1. cinnabar cadmium telluride, chlorine at the tellurium position (ClTe), 1 of 12 replaced: HSE06 (remark: doubtful: it includes the strain energy of another functional's geometry) energy of substitution 0.52 eV
2. L12-ordered Fe3Pt, tin at the iron position (SnFe), 1 of 24 replaced: vdW-DF2 (remark: doubtful: it includes the strain energy of another functional's geometry) energy of substitution 0.53 eV
3. trigonal Hf3 S5 Se5 Sn2 [P3m1, No. 156], gallium at the tin position (GaSn) (site 2 of 2), 1 of 6 replaced: r2SCAN+rVV10 energy of substitution 0.64 eV
4. monoclinic In2 Pd1 [C2/m, No. 12], germanium at the indium position (GeIn) (11-fold site), 1 of 24 replaced: r2SCAN energy of substitution 0.55 eV
5. rhombohedral ordered GaP0.125As0.875 [R3, No. 146], germanium at the gallium position (GeGa) (site 2 of 4), 1 of 16 replaced: PBEsol (remark: doubtful: it includes the strain energy of another functional's geometry) energy of substitution 0.88 eV
6. monoclinic C5 Hf2 Ta4 [C2/m, No. 12], boron at the carbon position (BC) (next to 6 Hf), 1 of 15 replaced: BEEF-vdW (remark: doubtful: it includes the strain energy of another functional's geometry) energy of substitution 0.69 eV
7. triclinic Pt3 S5 Se5 Ti2 [P1, No. 1], bismuth at the titanium position (BiTi) (next to 3 S and 3 Se), 1 of 4 replaced: rVV10 energy of substitution 3.37 eV
8. D019 Fe3Ga [P63/mmc], Si substituting for Fe, 1 in 18: r2SCAN energy of substitution 0.14 eV
9. tetragonal ordered Mg0.5Zn0.5SnAs2 [I-4, No. 82], bismuth at the magnesium position (BiMg), 1 of 5 replaced: r2SCAN+SOC (remark: doubtful: it includes the strain energy of another functional's geometry) energy of substitution 3.21 eV
10. CsLi2H6N3 [Cmcm], P substituting for N (5-fold site), 1 in 12: LAK (remark: doubtful: it includes the strain energy of another functional's geometry) energy of substitution 0.84 eV
11. SnGe2As4 [P-42m], In substituting for Ge, 1 in 8: WC (remark: doubtful: it includes the strain energy of another functional's geometry) energy of substitution 0.14 eV
12. orthorhombic Sc2 Se2 Te1 [Immm, No. 71], antimony at the tellurium position (SbTe), 1 of 9 replaced: PET-OMat-S (machine-learned potential) energy of substitution 1.55 eV